With DFT (r2SCAN), we obtain for a Mn atom occupying a Ni lattice site (site 2 of 7) in monoclinic PtNi7Ge5Si3 (#6) (1 in 14) a substitution energy of 0.6 eV.

With hybrid DFT (HSE06), we obtain for a Ge atom occupying a P lattice site (6-fold site) in rhombohedral SrHfP2 (#160) (1 in 14) a substitution energy of 2.4 eV.

Calculations on In substituting for Si in Cu2ZnSiSe4 (Pmn21) (1 in 4) with r2SCAN+rVV10 yield a substitution energy of -0.1 eV.

Calculations on an Au atom occupying a Zn lattice site (site 4 of 4) in trigonal ordered ZnS0.25Te0.75 (#156) (1 in 16) with hybrid DFT (HSE06) (remark: doubtful: it includes the strain energy of another functional's geometry) yield a substitution energy of 1.6 eV.

Calculations on an In atom occupying a Sr lattice site in double perovskite strontium aluminum niobate (1 in 8) with AM05 (remark: doubtful: it includes the strain energy of another functional's geometry) yield a substitution energy of 6.0 eV.

With vdW-DF-C09, we obtain for a S atom occupying a Se lattice site (site 1 of 3) in monoclinic ordered MoSe0.75Te1.25 (#6) (1 in 6) (remark: doubtful: it includes the strain energy of another functional's geometry) a substitution energy of -0.6 eV.

With DFT (r2SCAN), we obtain for a Sn atom occupying a Ga lattice site in rhombohedral Ca2Mg3Ga (#166) (1 in 4) a substitution energy of -0.5 eV.

With MS-B86bl, we obtain for a W atom occupying a Mo lattice site in cubic Zr2MoCu (#225) (1 in 8) (remark: doubtful: it includes the strain energy of another functional's geometry) a substitution energy of 0.4 eV.

With DFT (r2SCAN), we obtain for an As atom occupying a Se lattice site (site 2 of 3) in monoclinic PdNb2Se6 (#12) (1 in 30) (remark: doubtful: it includes the strain energy of another functional's geometry) a substitution energy of 1.4 eV.

With DFT (r2SCAN), we obtain for a Si atom occupying an In lattice site in TlSe-type In0.5Ga0.5Te (1 in 8) (remark: doubtful: the cell's symmetry or starting geometry may have kept it from a lower structure) a substitution energy of 2.9 eV.

With hybrid DFT (HSE06), we obtain for an In atom occupying a Ga lattice site in tetragonal V2RhGa (#139) (1 in 8) a substitution energy of 1.4 eV.

With hybrid DFT (HSE06), we obtain for a Pt atom occupying a Cu lattice site in cubic MgHfCu4 (#216) (1 in 16) (remark: doubtful: it includes the strain energy of another functional's geometry) a substitution energy of -1.7 eV.

Calculations on a Fe atom occupying a Pt lattice site (site 1 of 4) in monoclinic CoPt4Ni3Si8 (#6) (1 in 8) with rev-vdW-DF2 (remark: doubtful: it includes the strain energy of another functional's geometry) yield a substitution energy of 0.4 eV.

With hybrid DFT (HSE06), we obtain for Ag substituting for Au (site 1 of 4) in Au4In3Sn3 (P3m1) (1 in 12) a substitution energy of 0.6 eV.

With hybrid DFT (HSE06), we obtain for Al substituting for Mg in MgYIn (P31m) (1 in 9) a substitution energy of 0.3 eV.

With hybrid DFT (HSE06), we obtain for a Te atom occupying a Se lattice site in hexagonal ordered ZnS0.75Se0.25 (#186) (1 in 6) (remark: doubtful: it includes the strain energy of another functional's geometry) a substitution energy of 0.9 eV.

With PET-OMat-S (machine-learned potential), we obtain for a Hg atom occupying a Ga lattice site in monoclinic ScCu9Ga2 (#12) (1 in 6) a substitution energy of 0.5 eV.

With MACE-MPA-0+D3(BJ) (machine-learned potential), we obtain for In substituting for Ga (site 2 of 2) in CaGa4O7 (C2/c) (1 in 8) a substitution energy of 1.4 eV.

With HSE06+D3(BJ), we obtain for an Au atom occupying a Pt lattice site in sudovikovite (platinum diselenide) (1 in 9) (remark: doubtful: it includes the strain energy of another functional's geometry) a substitution energy of 2.0 eV.

Calculations on a Si atom occupying an Al lattice site in orthorhombic PtPdAl (#62) (1 in 8) with DFT (r2SCAN) yield a substitution energy of 0.8 eV.

Calculations on Mn substituting for As in Cu3AsS4 (I-42m) (1 in 5) with r2SCAN+rVV10 yield a substitution energy of -1.7 eV.

With DFT-PBEsol, we obtain for Bi substituting for Ge in stannite Cu2ZnGeS4 (I-42m) (1 in 4) a substitution energy of 1.4 eV.

With hybrid DFT (HSE06), we obtain for In substituting for Sn in YRh2Sn (I4/mmm) (1 in 8) (remark: doubtful: it includes the strain energy of another functional's geometry) a substitution energy of 0.1 eV.

Calculations on P substituting for N (next to 3 Mo and 2 Zr) in ZrMoN2 (P-6m2) (1 in 16) with r2SCAN+SOC yield a substitution energy of 1.3 eV.

With DFT (r2SCAN), we obtain for a Se atom occupying a S lattice site in monoclinic LiSbS (#11) (1 in 8) a substitution energy of 0.3 eV.

Calculations on a Ti atom occupying a Mo lattice site in trigonal TaWMo2N4 (#164) (1 in 8) with DFT (r2SCAN) yield a substitution energy of -3.5 eV.

With PET-OMat-S (machine-learned potential), we obtain for a Co atom occupying a Rh lattice site in tetragonal MgRh2NiC (#123) (1 in 12) a substitution energy of 0.5 eV.

Calculations on a Se atom occupying an As lattice site (next to 1 Al and 3 In) in monoclinic ordered In0.4Al0.6As0.4Sb0.6 (#8) (1 in 6) with DFT-PBEsol yield a substitution energy of 0.1 eV.

Calculations on a Se atom occupying an As lattice site (site 2 of 5) in monoclinic InAl5As5Sb (#6) (1 in 20) with mBEEF (remark: doubtful: it includes the strain energy of another functional's geometry) yield a substitution energy of 0.8 eV.

With DFT (LDA), we obtain for Ga substituting for Cd in BeCd3Te4 (P-43m) (1 in 12) (remark: doubtful: it includes the strain energy of another functional's geometry) a substitution energy of 0.9 eV.

Calculations on a Pd atom occupying a Pt lattice site in rhombohedral MgPt2Zn2Ga2 (#166) (1 in 8) with DFT-PBEsol yield a substitution energy of 0.3 eV.

Calculations on a Br atom occupying a Te lattice site (site 3 of 3) in monoclinic ZrTe3 (zirconium tritelluride) (#11) (1 in 24) with PET-OMat-S (machine-learned potential) (remark: doubtful: it includes the strain energy of another functional's geometry) yield a substitution energy of -0.6 eV.